{"compound": "BaO4W", "space_group": "P21/m", "method": "Hartree-Fock", "remark": "doubtful: it includes the strain energy of another functional's geometry", "energy relative to the I41/a structure [meV/atom]": 164.8}